Calculated properties

Au₂CaSrAs₂ (Pnnm) by DFT-r2SCAN => energy of formation -1.0 eV/atom
Cs3Sb2I9 (P-3m1) by HSEsol => energy of formation -1.0 eV/atom
La2CoTiAsN3 (P4/nmm) by DFT-r2SCAN => energy of formation -1.5 eV/atom
Al₃Mn₈LiB₈ (P2/m) by DFT-r2SCAN => energy of formation -0.3 eV/atom
Lu₂BaS₄ (Pnma) by DFT-r2SCAN => energy of formation -2.4 eV/atom
CaSi2Sb (P-1), no spin by DFT-r2SCAN => energy of formation -0.5 eV/atom
InTiCo₂ (Pmma) by DFT-r2SCAN => energy of formation -0.1 eV/atom
RuScBiKO₆ (R3) by DFT-HSE06 => energy of formation -1.8 eV/atom